DFT results

r2SCAN+rVV10 gives CH<sub>3</sub>-adsorbed hydroxylated m-ZrO<sub>2</sub> (-111) surface, 4.5 bridging OH groups/nm² (0.75 intact molecules per nm²) a d<sub>min</sub>(C_ads-Zr_surf) of 2.86 Å and a largest change in C-H bond length on adsorption of 0.005 Å.